DFT results

| Formula | Symmetry | Method | Remark | Result |
|---|---|---|---|---|
| InLa$_6$Te$_5$ | #12 | r2SCAN+rVV10 | - | modulus of elasticity in shear 28.5 GPa; modulus of elasticity in tension 73.2 GPa; Poisson's ratio 0.28; volumetric mass density 6.42 g/cc; hydrostatic bulk modulus 56.2 GPa; universal anisotropy index A^U 3.0 |
| La3NiAlS7 | P63 | r2SCAN | - | effective mass of electrons 6.30 m₀ |
| rhombohedral pyrochlore La$_3$O$_{14}$Sb$_3$Zn$_2$ | - | r2SCAN | - | B/G ratio 2.04; compressional wave velocity 6.49 km s⁻¹; transverse elastic wave velocity v$_t$ 3.54 km s⁻¹; average sound speed v$_{avg}$ 3.94 km s⁻¹; Debye characteristic temperature 498 K; minimum phonon thermal conductivity 1.4 W/(m·K) |
| Sm3Au3Sb4 | I-43d | r2SCAN+rVV10 shifted to the HSE06 gap | 4f levels left out | n(0) 4.61; high-frequency relative permittivity 21.2; refractive index at 589 nm 4.97; direct absorption edge (α = 1 μm⁻¹) 1.22 eV; calculated E$_{onset}$ − E$_g$ 0.31 eV; direct absorption edge (α = 10 μm⁻¹) 1.60 eV |
| Cu$_2$F$_6$Ga | #58 | r2SCAN | - | magnetization M 0.11 μB per atom |
| MnNaO$_8$S$_2$ | #2 | r2SCAN+U | - | hole effective mass m$_h$* at 8° from the b* axis 1.0 m₀; hole effective mass at 4° from the a axis 3.5 m₀; effective mass of holes at 4° to the ab-plane normal 9.3 m₀ |
| GePt$_4$Si$_3$Sr$_2$ | #115 | r2SCAN | - | reflectivity at 450 nm 49 %; reflectivity at 550 nm 61 %; reflectivity at 633 nm 69 %; reflectivity at 650 nm 69 % |
| GeHgI$_4$ | #12 | r2SCAN+rVV10 shifted to the HSE06 gap | - | n(0) 2.69; high-frequency relative permittivity 7.21; refractive index at 589 nm 3.09; long-wavelength refractive-index anisotropy 0.072; optical anisotropy Δn (589 nm) 0.136; direct absorption edge (α = 1 μm⁻¹) 2.24 eV |